{"compound": "tetragonal Zr₅CrSb₂", "space_group": "I4/mcm, No. 140", "method": "r2SCAN meta-GGA", "density ρ [g/cm^3]": 7.21, "decomposition energy (negative if stable) [meV/atom]": 33, "atomisation energy per atom [eV atom⁻¹]": 5.16, "D(EF) [per eV per atom]": 0.75}
{"compound": "orthorhombic AgZn₂Al", "space_group": "Pmm2, No. 25", "method": "r2SCAN meta-GGA", "density ρ [g/cm^3]": 7.19, "decomposition energy (negative if stable) [meV/atom]": 43, "atomisation energy per atom [eV atom⁻¹]": 2.34, "D(EF) [per eV per atom]": 0.25}
{"compound": "triclinic Y₃₆W₅MoO₇₂", "space_group": "P1̄, No. 2", "method": "r2SCAN meta-GGA", "density ρ [g/cm^3]": 5.79, "decomposition energy (negative if stable) [meV/atom]": 0, "atomisation energy per atom [eV atom⁻¹]": 7.11}
{"compound": "cubic Co₃Sn₇", "space_group": "Im3̄m, No. 229", "method": "r2SCAN meta-GGA", "density ρ [g/cm^3]": 8.68, "decomposition energy (negative if stable) [meV/atom]": 126, "atomisation energy per atom [eV atom⁻¹]": 3.54, "D(EF) [per eV per atom]": 0.32}